Simulation summary

Crystal, Symmetry, Case, Method, Result
SnGeSi, "P3m1, trigonal", -, PBEsol, a-axis length 4.141 angstrom; c lattice constant 20.55 angstrom
VWCN, "R3m, rhombohedral", "substitutional oxygen impurity at the nitrogen site, 25% O doping", PBEsol, a-axis length 3.017 angstrom; c lattice constant 14.85 angstrom; mean dopant-site bond length (CN = 6) 2.277 angstrom; lattice volume change on a per-atom basis 1.337 %
InSb₃Te₆, -, "substitutional phosphorus impurity at the tellurium site (site 5 of 6) in a sheet, 16.7% P doping", PBEsol, a-axis length 4.085 angstrom; lattice parameter b 7.118 angstrom; geometric thickness (center to center of the outermost atoms) 7.466 angstrom; mean dopant-site bond length (CN = 3) 2.639 angstrom; per-atom area change ΔA/A0 -5.416 %
SnGe3, P63mc, -, PBEsol, a-axis length 4.167 angstrom; c lattice constant 13.68 angstrom